DFT results

1. W (space group Im-3m, #229), ordered alloy with Si substituting for 1 of 16 W atoms, W15Si cell in Pm-3m, no net charge, uniaxial-stress tension in [100], other stress components zero: r²SCAN d_min(W–W) at peak stress (neighbor pairs of the unstrained lattice) 2.78 Å, d_max(W–W) at peak stress over the neighbour pairs of the undeformed lattice 3.60 Å, min. W-Si distance at max. stress (neighbors defined at zero strain) 2.78 Å, largest separation of initially neighbouring tungsten and silicon atoms at the highest stress reached 3.59 Å
2. W at the Σ19 (331)[1-10] symmetric tilt grain boundary in fcc Cu, substituting for Cu, 3.59 solute atoms per nm²: r²SCAN shortest W–W interatomic distance 2.53 Å, min. W-Cu interatomic distance, d_min 2.69 Å, net Bader charge of the W solute atom 0.42 e, expansion normal to the boundary relative to the clean boundary 0.09 Å